Calculated properties

- Si2CN4 (Aea2), Fe on C's site: HSE06 (remark: the carriers may be the host's own; a charge may not be stable; this method missed its lab check) lowest stable charge -3 e
- sellaite (MgF2), ruthenium interstitial defect (Ru_{i}): r²SCAN with HSE06 band edges (remark: a lower state may be missing; a further charge may be stable) lowest stable charge -2 e
- cubic ordered AlSb0.75As0.25 (No. 215), chromium interstitial defect (Cr_{i}), chemically ordered alloy: DD-RSH-CAM (remark: a lower state may be missing; a further charge may be stable; this method missed its lab check) lowest stable charge 0.00 e
- rhombohedral NbLiO3 (No. 161), silver substituting for niobium (Ag_{Nb}): DD-RSH-CAM (remark: a further charge may be stable) lowest stable charge -4 e